First-principles data

| crystal | symmetry | functional | remark | result |
|---|---|---|---|---|
| B4P2AsSb | Pmm2 | DFT (r2SCAN) | - | directionally averaged hole effective mass (harmonic mean) 0.254 mₑ |
| HgAsAlSeTe3 | P1 | HSEsol | doubtful | directionally averaged hole effective mass (harmonic mean) 0.645 mₑ |
| CdZn2S2Te | P3m1 | DFT (r2SCAN) | - | directionally averaged hole effective mass (harmonic mean) 0.285 mₑ |
| In4PAs2Sb | I-4 | mTASK | - | directionally averaged hole effective mass (harmonic mean) 0.103 mₑ |
| Sr2IBr3 | P-4m2 | DFT (r2SCAN) | - | directionally averaged hole effective mass (harmonic mean) 0.821 mₑ |
| HfSn2S2Se4 | P3m1 | r²SCAN+rVV10 | doubtful: two programs disagree under rVV10 | directionally averaged hole effective mass (harmonic mean) 0.613 mₑ |
| Mg2Ga2Se3Te2 | P-3m1 | PBEsol+D3 | - | directionally averaged hole effective mass (harmonic mean) 0.691 mₑ |
| SbBiTeSe2 | Cm | DFT-LDA | doubtful: the gap is so narrow that the bands may be inverted | directionally averaged hole effective mass (harmonic mean) 0.190 mₑ |
| KLi2Ag2NBr2 | R-3m | hybrid DFT (HSE06) | - | directionally averaged hole effective mass (harmonic mean) 1.371 mₑ |
| CsLi2Au3Br6 | C2/m | DFT (r2SCAN) | doubtful | directionally averaged hole effective mass (harmonic mean) 2.007 mₑ |
| KRbCaZn2Se4 | Cm | TASK | doubtful | directionally averaged hole effective mass (harmonic mean) 0.899 mₑ |
| Sr3PbS4 | Pm-3m | LDA (VWN) | - | directionally averaged hole effective mass (harmonic mean) 0.146 mₑ |
| CsRb2LaI6 | R3 | hybrid DFT (HSE06) | doubtful | directionally averaged hole effective mass (harmonic mean) 6.351 mₑ |
| CsKRb2Na4Te4 | I4mm | r²SCAN+D4 | doubtful | directionally averaged hole effective mass (harmonic mean) 1.108 mₑ |
| LiTlGeF6 | P312 | DFT (PBEsol) | - | directionally averaged hole effective mass (harmonic mean) 1.208 mₑ; GH 12.49 GPa; VRH Young's modulus 32.95 GPa; elastic constant C11 49.55 GPa; elastic constant C12 22.45 GPa |
| Na3SbS4 | P-43m | DFT (PBEsol) | doubtful | directionally averaged hole effective mass (harmonic mean) 2.630 mₑ |
| Be3Cd3SeTe5 | P3m1 | vdW-DF2 | - | directionally averaged hole effective mass (harmonic mean) 0.249 mₑ |
| BaCa2Ta2O8 | R3m | DFT (r2SCAN) | doubtful | directionally averaged hole effective mass (harmonic mean) 2.788 mₑ |
| CaZn7S5Se3 | P3m1 | AM05 | - | directionally averaged hole effective mass (harmonic mean) 0.409 mₑ |
| ThTeF2 | Pmmn | DFT (r2SCAN) | doubtful | directionally averaged hole effective mass (harmonic mean) 0.463 mₑ |
| In5GaP6 | P3m1 | DFT (PBEsol) | - | directionally averaged hole effective mass (harmonic mean) 0.149 mₑ; GH 33.69 GPa; VRH Young's modulus 86.84 GPa; elastic constant C11 115.5 GPa; elastic constant C12 48.61 GPa |
| Na5H4Cl | Immm | SOGGA | doubtful | directionally averaged hole effective mass (harmonic mean) 1.661 mₑ |
| ZnIn2PbCl6 | R3 | TASK | - | directionally averaged hole effective mass (harmonic mean) 2.527 mₑ |
| ZnSc2O4 | Fd-3m | BLYP | - | directionally averaged hole effective mass (harmonic mean) 0.988 mₑ |
| Pb6CdTe7 | I4/mmm | DFT (r2SCAN) | - | directionally averaged hole effective mass (harmonic mean) 0.219 mₑ |
| NaIrSe2 | R-3m | WC | - | directionally averaged hole effective mass (harmonic mean) 0.957 mₑ |
| Sc2In3Ga3N8 | P3m1 | DFT (r2SCAN) | - | directionally averaged hole effective mass (harmonic mean) 0.475 mₑ |
| Al4Ga4P3As4Sb | Pm | DFT (PBEsol) | - | directionally averaged hole effective mass (harmonic mean) 0.225 mₑ; GH 41.80 GPa; VRH Young's modulus 105.2 GPa; maximum phonon frequency at Γ (simulation cell) 431.6 1/cm; mixing energy relative to Ga8P3As4Sb and Al8P3As4Sb in the Pm structure 4.035 meV per atom; isotropic Poisson ratio (VRH) 0.259 |
| CaMgSn2O6 | R3 | DFT (r2SCAN) | doubtful | directionally averaged hole effective mass (harmonic mean) 3.074 mₑ |
| LaYCu2O4 | P-3m1 | r²SCAN+D3(BJ) | doubtful | directionally averaged hole effective mass (harmonic mean) 2.994 mₑ |
| Cd2Mg2SeTe3 | Pmm2 | DFT (r2SCAN) | - | directionally averaged hole effective mass (harmonic mean) 0.381 mₑ |
| CsRbHOBr | Cm | DFT (r2SCAN) | doubtful | directionally averaged hole effective mass (harmonic mean) 2.757 mₑ |